DFT results

NiTi5Nb18O36 in P3 / r2SCAN+U (remark: the magnetic order is undecided) / net moment 0.0 μB per atom
Mg2In2Se4S in P-3m1 / HSE06+D3 / net moment 0.0 μB per atom
RuIr3 in I4/mmm / DFT-r2SCAN / net moment 0.0 μB per atom
La7Pd3 in P6_3mc / DFT-r2SCAN / net moment 0.0 μB per atom
BaCr2O4 in Pmmn / DFT-HSE06 / net moment 0.0 μB per atom
Pd5Be4Zn in P4/mmm / DFT-r2SCAN / net moment 0.0 μB per atom
gamma-Fe2WO6 / r2SCAN+U+rVV10 / net moment 0.0 μB per atom
Zr15GaSi16 in C2 / DFT-r2SCAN / net moment 0.0 μB per atom
Y3AsTe2 in C2/m / r2SCAN+rVV10 / net moment 0.0 μB per atom
Ba2TiVS6 in P-3m1 / DFT-r2SCAN (remark: the magnetic order is undecided) / net moment 0.0 μB per atom
Hf3ZnN in Cmcm / r2SCAN+rVV10 / net moment 0.0 μB per atom
Tl8SeS7O24F8 in Cm / DFT-HSE06 / net moment 0.0 μB per atom
RbIr2Sb2 in I4/mmm / DFT-r2SCAN / net moment 0.0 μB per atom
Nb2Ge in I4/mcm / DFT-r2SCAN / net moment 0.0 μB per atom
TlDySe2 in R-3m / r2SCANh (remark: 4f moments left out) / net moment 0.0 μB per atom
CaAl2Se4 in Cccm / DFT-r2SCAN / net moment 0.0 μB per atom
Bi5S7 in C2/m / r2SCAN+rVV10 / net moment 0.0 μB per atom
HfCoAs in Pnma / DFT-PBEsol / net moment 0.0 μB per atom
Nd3GaO6 in Cmc21 / DFT-r2SCAN (remark: 4f moments left out) / net moment 0.0 μB per atom
InSnSe3 in P-31m / HSE06+D3 / net moment 0.0 μB per atom
La4AsS3 in I4/mmm / r2SCAN+rVV10 / net moment 0.0 μB per atom
LiB6 in Pm-3m / DFT-r2SCAN / net moment 0.0 μB per atom
Mn3Zn5 in Cmmm / DFT-r2SCAN (remark: the magnetic order is undecided) / net moment 0.5 μB per atom
Ti8ON7 in Fm-3m / DFT-r2SCAN / net moment 0.0 μB per atom